Computed values

ZnInGaO4 (R3m), Ce on In's site, ordered model, charge +1, no free-carrier scattering, 1e20 defects/cm³, averaged over directions by r2SCAN + T-matrix and Boltzmann transport (remark: this method missed its lab check on dopants that give free carriers; the defect's scattering is probably a little low; the real, disordered material conducts heat much less well) -> κ_ph at room temperature for a 20 nm phonon-boundary scattering length 5.37 W/m·K, κ_ph at room temperature for a 100 nm phonon-boundary scattering length 9.42 W/m·K, κ_ph at room temperature for a 1000 nm phonon-boundary scattering length 15.7 W/m·K
diamond-cubic germanium (Fd-3m, No. 227), Co(i), defect conc. 1E20/cm3, q = +1, 2 unpaired e⁻, excl. free-carrier scattering by PBEsol (partly with r2SCAN force constants) + T-matrix and Boltzmann transport (remark: the same calculation in r2SCAN missed its lab check on dopants that give free carriers; leaves out scattering by the defect's spin or reorientation; the host's gap nearly or wholly closes in this functional; sensitive to a small gap between the defect's levels) -> κ_ph at room temperature for a 20 nm phonon-boundary scattering length 5.80 W/m·K, κ_ph at room temperature for a 100 nm phonon-boundary scattering length 10.7 W/m·K, κ_ph at room temperature for a 1000 nm phonon-boundary scattering length 18.2 W/m·K
α-gallium(III) oxide, La(Ga), charge state 0, optimized geometry with off-center La, 1E20 defects/cc, directional average by r2SCAN + T-matrix and Boltzmann transport (remark: this method missed its lab check; the change in the bonds probably reaches beyond the atoms calculated) -> lattice thermal conductivity κ_L at room temperature in the mass-only approximation for defect scattering 15.2 W/m·K, lattice thermal conductivity at room temperature with defect scattering from force-constant changes only 14.4 W/m·K
4H-silicon carbide, Cr(C), 4H polytype, quasi-cubic C site, neutral charge state with 2 unpaired electrons, Cr relaxed off-site into an interstitial–vacancy-like pair, defect concentration 1 × 10²⁰ cm⁻³, directionally averaged by PBEsol (partly with r2SCAN force constants) + T-matrix and Boltzmann transport (remark: the same calculation in r2SCAN missed its lab check; leaves out scattering by the defect's spin or reorientation; from a small supercell, whose images affect the defect strongly) -> κ_ph at room temperature for a 20 nm phonon-boundary scattering length 20.9 W/m·K, κ_ph at room temperature for a 100 nm phonon-boundary scattering length 38.6 W/m·K, κ_ph at room temperature for a 1000 nm phonon-boundary scattering length 65.8 W/m·K
bixbyite indium(III) oxide (Ia-3, No. 206), Au(In), In site with S6 symmetry, neutral charge state, defect concentration 1 × 10²⁰ cm⁻³ by PBEsol (partly with r2SCAN force constants) + T-matrix and Boltzmann transport (remark: the same calculation in r2SCAN missed its lab check) -> lattice thermal conductivity κ_L at room temperature in the mass-only approximation for defect scattering 11.8 W/m·K, lattice thermal conductivity at room temperature with defect scattering from force-constant changes only 11.9 W/m·K